Computed values

short-circuited Hf(0001)/wurtzite GaN(0001)/Hf(0001) capacitor, 8 cation planes thick, hcp Hf strained to fit the film, single domain
functional: LDA on r²SCAN+rVV10 geometries
remark: the same calculation in r2SCAN+rVV10 missed its lab check; an interface reacted; includes any change in the interface's bonding
ferroelectric modulation of the electron barrier height (polarisation away from minus towards the electrode): -1.13 eV